DFT results

formula, symmetry, system, functional, result, lab value
GeSi, "R-3m, No. 166", "(0001)-oriented surface, 6.5 Å film with H-terminated surfaces", PBE0@PBE, computed E_g 2.67 eV, "Si0.5Ge0.5 (alloy, amorphous): optical gap 1.45 eV (film, hydrogenated a-Si,Ge:H, about 50 at.% Ge, glow discharge, Tauc plot)"
magnesite (MgCO3), R-3c, "neutral Li interstitial, 40-atom cell, from the pure elements", PET-OMat-S (machine-learned potential), E_form 0.49 eV, -
Al2AsP, "P3m1, No. 156", -, r2SCAN0, computed largest eigenvalue gap in the neighborhood of the Fermi level 3.237 eV; computed HOMO-LUMO energy gap ΔE_HL 3.237 eV, -
SnGe2SeTe2, P3m1, -, GGA-PBE, atomic volume 28.4 Å³ per atom, -